* the product complex of the gas-phase abstraction Ru(CH2CHCHCH2)(PhEt) + O → Ru(cyclo[C(CHCH3)CHCHCHCHCH])(CH2CHCHCH2) + OH, triplet; PhEt: ethylbenzene: ωB97X-D3(BJ) length of the C–H bond that is cleaved in the reaction 2.99 Å, MBO(C–H) for the bond broken during the reaction 0.00, O–H distance (bond formed in the reaction) 0.96 Å, MBO(O–H) for the bond formed during the reaction 0.96